Computed values

Crystal  Case  Theory  Remark  E_vac − E_CBM(bulk) averaged over both faces [eV]
free-standing (010) slab of monoclinic (P21/c) HfO2 with 6 cation layers  at +1.5% biaxial strain, bare  HSE06 on r2SCAN+rVV10 geometries  not checked against measurements; the k-mesh can miss a band edge  3.30
free-standing (010) slab of monoclinic (P21/c) ZrO2 with 6 cation layers  with 4 H2O taken up on each face per 27 Å² cell  one-shot HSE06 on r2SCAN+rVV10 orbitals and geometries  not checked against measurements; some molecules are loosely bound and turn easily; sensitive to the arrangement of H; the k-mesh can miss a band edge  2.28
free-standing (010) slab of monoclinic (P21/c) Hf0.5Zr0.5O2 with 6 cation layers  Hf and Zr in alternate planes, with 1 × (O added as a peroxide) on each face per 27 Å² cell  one-shot HSE06 on r2SCAN+rVV10 orbitals and geometries  not checked against measurements; the k-mesh can miss a band edge  3.41
freestanding anatase-phase (I41/amd) TiO2 nanosheet with (110) faces and 18 cation layers  bare  one-shot HSE06 on r2SCAN+rVV10 orbitals and geometries  not checked against measurements; one-shot gaps come out too wide in this compound; the k-mesh can miss a band edge  3.94